| formula | symmetry | system | functional | result |
|---|---|---|---|---|
| CuAu-ordered Ga2AsP | P-4m2 | (210) surface | r2SCAN+rVV10 | E_surf 1.13 J/m² |
| BaSrNiWO6 | No. 216 | - | r2SCAN+U+rVV10 | ΔHf -2.64 eV per atom |
| BaPb4Zr2Ti3O15 | Pm | - | the study of doping limits (r2SCAN, against HSE06's band edges) | E_CBM − E_pin for n-type doping 1.11 eV |
| Na3GdI6 | No. 5 | - | r2SCAN+rVV10 | shear modulus of elasticity 8 GPa; tensile modulus 20 GPa |
| CaPd2In7 | I4/mmm | neutral Ca vacancy | r2SCAN | change in total cell magnetization due to one vacancy 0.00 Bohr magnetons |
| Cr2Ga | No. 139 | - | r2SCAN | calculated bandgap energy 0.00 eV |
| ZnInPSe | No. 160 | start: r²SCAN | G₀W₀@r2SCAN | smallest vertical quasi-particle gap at the G₀W₀ level with an r²SCAN reference 1.88 eV; G₀W₀/r²SCAN gap difference Eg(direct) − Eg(fundamental) 0.00 eV |
| zinc-blende cobalt monoxide | No. 216 | - | r2SCAN | net spin moment 0.00 μB per atom |